DFT results

Formula & System & Functional & Remark & Result \\
\hline
atomic Ru adsorbed on Ru(0001) precovered with 9.8 CO per nm² & 1.02 nm² cell & optB88-vdW//rev-vdW-DF2 & the same calculation in rev-vdW-DF2 missed its lab check on clean surfaces & ΔE_form vs. Ru(s) 1.41 eV; change in adsorbate binding energy from the clean surface (positive = weakened, negative = strengthened) 0.15 eV \\
interstitial O in amorphous InGaZnO4 & at a site where it rests at charge 0 as a peroxide ion, with O bonded to In at 2.12 Å, In at 2.16 Å, and O bonded to In at 2.11 Å, Fermi level at the conduction band minimum, against ½O2 & HISS & a learned potential made the glass; not checked against measurements, and a related check on crystals missed; one site in one model & defect formation energy, q = 0 0.82 eV; defect formation energy, q = -2 -2.25 eV \\
one N atom replacing one O atom in amorphous In-Ga-Zn oxide (In:Ga:Zn atomic ratio 3:1:2) & mean over 3 sites with 3 In around the defect's anion, Fermi level at the conduction band minimum, against ½N2 and ½O2 & HSE06 hybrid DFT & a learned potential made the glass; not checked against measurements, and a related check on crystals missed & defect formation energy, q = -1 4.61 eV \\
CCC_ads on molybdenum (321) & - & r2SCAN+rVV10//rev-vdW-DF2 & the same calculation in rev-vdW-DF2 missed its lab check & formation energy relative to CH4(g) and H2(g) 3.48 eV \\
Rh(cyclo[CCHCHCHCH])(CO)2/Rh(111) & - & RPBE//rev-vdW-DF2 & the same calculation in rev-vdW-DF2 missed its lab check; a ligand is bound by another atom than usual & formation energy (reference phases: Rh(s), CH4(g), H2O(g), H2(g)) 9.43 eV \\
Cp adsorbed on Ir(111) precovered with 5.8 O per nm² & slab cell with a surface area of 1.03 nm² & r2SCAN+rVV10//rev-vdW-DF2 & the same calculation in rev-vdW-DF2 missed its lab check on clean surfaces & formation energy relative to CH4(g) and H2(g) 4.34 eV; change in adsorbate binding energy from the clean surface (positive = weakened, negative = strengthened) 0.29 eV \\